* 4H-silicon carbide, pair made of Ga on the Si site and interstitial C, 4H host, nearly Cs-symmetric S = 1/2 center at the silicon k site, net charge 0: PBEsol on HSE06 geometries net spin on all the C atoms 0.74 electrons, net spin on all the Ga atoms 0.00 electrons, net spin on all the Si atoms 0.26 electrons